Simulation summary

ilmenite-type MgGeO₃ (R-3); r2SCAN; high-frequency dielectric constant: 3.38; lowest zone-centre optical mode frequency: 204 cm-1; highest zone-centre vibrational frequency including the LO shift: 758 cm-1